Calculations on a neutral Y self-interstitial (Y_i) in Y2ZnAl (Amm2, #38) (relative to the pure elements, supercell of 24 atoms) with hybrid DFT (HSE06) (remark: doubtful: it includes the strain energy of another functional's geometry) yield a defect formation energy of 2.7 eV.
Calculations on Zn substituting for Ag in SrAg2GaSn (I4mm) (1 in 10) with SevenNet-0 (machine-learned potential) yield a ΔE_sub of -0.1 eV.
Calculations on I substituting for Br (IBr) in ThBrCl (P21/m, #11) (substituted fraction x = 1/8) with rVV10 yield an average DOS within approximately ±0.4 eV of the Fermi level of 0.509 states/eV per atom.
Calculations on a neutral Ti self-interstitial (Ti_i) in TiNi3Si4 (Pm, #6) (supercell of 32 atoms) with DFT (r2SCAN) (remark: doubtful: a label or description may not fit the structure that was computed) yield an average DOS within approximately ±0.4 eV of the Fermi level of 0.466 states/eV per atom.
Calculations on Fe2Ni3Al3 (Amm2, #38) with DFT-PBEsol yield a Hill-averaged shear modulus GH of 59.19 GPa, a Young's modulus E in the Hill approximation of 159.8 GPa, a maximum zone-centre vibrational frequency of the computational cell of 384.6 cm⁻¹, a Hill-averaged Poisson ratio of 0.349, a longitudinal sound speed in the polycrystalline material of 6.197 km/s and a polycrystalline shear wave velocity of 2.981 km/s.
Calculations on MnPt8 (I4/mmm, #139) with DFT (r2SCAN) yield an a of 8.331 Å and a cell length c of 3.925 Å.
Calculations on the TaNi6Cu5(0 0 1) surface (P2/m, #10) (12.2 Å thick layer) with DFT (r2SCAN) yield an average nearest-neighbour interatomic distance of 2.452 Å, a vertical distance between the film's topmost and bottommost nuclei of 10.36 Å and a shortest interatomic contact of 2.435 Å.
Calculations on Fe substituting for Se (site 1 of 2) in beta-SeO2 (Pmc21) (12.5% Fe) with hybrid DFT (HSE06) yield a theoretical HOMO-LUMO gap of 0.629 eV, a total spin moment per cell of 4 μB and a maximum site-projected spin moment of 3.694 μB.
With DFT-PBEsol, we obtain for N substituting for O (site 1 of 4) in HfNb3O8 (R-3m) (4.17% N) (remark: doubtful: the average over energy may be far from the value at the Fermi level itself, and can even change the other way) an average DOS within approximately ±0.4 eV of the Fermi level of 0.733 states/eV per atom.
Calculations on GdPd2SiGe (Cmcm, #63) with DFT-PBEsol yield a mass density of 8.999 g/cm3, an average nearest-neighbour interatomic distance of 2.541 Å, an a of 5.890 Å, a b lattice parameter of 10.01 Å, a cell length c of 5.895 Å and an avg. distance from Si to its 5 NNs of 2.403 Å.
With SevenNet-0 (machine-learned potential), we obtain for U2PN2 (P-3m1) an average volume per atom of 16 Å^3/atom.
Calculations on the Ga5As3Sb2(1 0 0) surface (I-4m2, #119) (8.3 Å thick layer) with MS-PBEl yield an ionization potential of 4.6 eV.
Calculations on a neutral Al interstitial in LaIr2Al3 (Cmcm) (24-atom cell, from the pure elements) with PET-MAD-S 1.6 (machine-learned potential) yield a defect formation energy of 2.0 eV.
With r2SCAN+rVV10, we obtain for Ti5O2 (C2/c, #15) (remark: doubtful: it includes the strain energy of another functional's geometry) a heat of formation of -1.8 eV atom⁻¹.
With r2SCAN+rVV10, we obtain for In substituting for Ti (InTi) in CsCl-type TiRu (substituted fraction x = 1/16) an average DOS within approximately ±0.4 eV of the Fermi level of 0.225 states/eV per atom.
Calculations on a neutral Au-site vacancy (VAu) (9-fold site) in BaAu3Si (I4mm, #107) (supercell of 25 atoms) with DFT (r2SCAN) yield an average DOS within approximately ±0.4 eV of the Fermi level of 0.371 states/eV per atom.